1. Mg3SSeTe (Imm2), Br_S center, 1/5 substitution: GGA-PBEsol calculated width of the largest electronic gap close to EF 1.720 eV, calculated HOMO-LUMO gap 0.000 eV
2. Ge3Si2C (P3m1), (11-20) face, film 5.6 angstroms in thickness: GGA-PBEsol nearest-neighbor distance averaged over all atoms 2.151 angstrom, distance between the top and bottom atomic planes of the slab 4.743 angstrom, closest atom–atom distance 1.541 angstrom
3. rutile VO2, (001) face, film 7.0 angstroms in thickness: GGA-PBEsol E_vac − EF 4.78 eV; vs measured: VO2 (P21/c): work function 4.81 eV
4. BaPd2PAs (P4/mmm): revPBE (remark: doubtful: it includes the strain energy of another functional's geometry) ΔHf -0.77 eV per atom
5. Fe2As (P4/nmm), (100) face, film 8.9 angstroms in thickness: WC electronic density of states near the Fermi level (within about 0.2 eV) 0.944 states/eV per atom, spin polarisation of the electronic states near the Fermi level -22.66 %, maximum local spin moment 2.462 μB
6. CaN2, (100) surface slab, t ≈ 9 Å, outermost Ca atoms replaced with Mg: DFT-LDA E_vac − EF 3.07 eV
7. ZrSSe (P3m1), sheet, 4 layers: HSE06@PBE calculated Eg (direct) 2.204 eV
8. TiSnSe4 (P2/m), two-dimensional crystal, 1L: PBE+D3(BJ) nearest-neighbor distance averaged over all atoms 2.597 angstrom, vertical height h between the lowest and highest atoms 3.183 angstrom, a-axis length 3.593 angstrom, cell length b 6.561 angstrom
9. In6AlAs7 (I-4m2), neutral As vacancy (site 2 of 4), 28-atom cell, from the pure elements: GGA-PBE (remark: doubtful: it includes the strain energy of another functional's geometry) ΔEf 1.69 eV
10. orthorhombic CaBr2, (001) face, film 6.5 angstroms in thickness: optB86b-vdW CBM depth below vacuum 2.41 eV
11. Zr2CS MAX phase, S_i (q = 0) center, 32-atom supercell: DFT-LDA electronic density of states near the Fermi level (within about 0.4 eV) 0.258 states/eV per atom
12. ThCu2H2 (P6/mmm), V_Th (q = 0) center, vs. pure elements, 30 atoms/cell: DFT-LDA (remark: doubtful: it includes the strain energy of another functional's geometry) ΔEf 4.93 eV
13. GaB2As3 (Cmc21): HSEsol calculated Eg (direct) 1.996 eV
14. MgCdGe2P4 (I-4): vdW-DF-cx compression modulus 64 GPa
15. ScVAs2Br2 (Pm): PBE+D3(BJ) volume 22.8 Å3/atom
16. ordered Hf0.25Zr0.75O2 (Amm2), Nb_Zr center (site 2 of 2), 1/6 substitution: GGA-PBE a-axis length 3.612 angstrom, cell length b 7.220 angstrom, c lattice constant 10.47 angstrom, average bond length at the dopant site (4 nearest neighbors) 2.007 angstrom, per-atom volume change ΔV/V0 -0.797 %